DFT results

[AM05] IrCoNi₂Si₈ [No. 8]: DOS within ~0.4 eV of EF = 0.208 states/eV per atom
[HSE06@PBE] LiBaGaF₆ [No. 149]: calculated band-gap energy = 8.33 eV
[r2SCAN] Zr3TiO8 [Pmmm]: calculated band-gap energy = 2.13 eV
[PBE] CdI2, sheet, +0.75% biaxial strain in its plane: calculated direct band gap = 2.736 eV
[HSE06@PBE] HgZn3S4 [P3m1], +0.75% biaxial strain in the (0001) plane: calculated direct band gap = 1.738 eV
[MACE-MPA-0 (machine-learned potential)] YInGa2O6 [P-3m1]: single-crystal elastic constant C44 = 98.14 GPa, Hill-averaged Poisson ratio = 0.312, longitudinal sound speed in the polycrystalline material = 6.566 km s⁻¹, vt (polycrystal) = 3.429 km s⁻¹, elastic-constant Debye temperature TD = 493.7 K
[GFN1-xTB (tight binding)] GaAlP2 [P-4m2], +1% biaxial strain in the (001) plane: atomic volume = 22.1 A^3/atom
[AM05] Co₂PtPd₃Ni₆ [No. 25]: DOS within ~0.4 eV of EF = 1.463 states/eV per atom, electron spin polarization in an energy window around EF = -66.61 %, maximum site-projected spin moment = 1.939 Bohr magnetons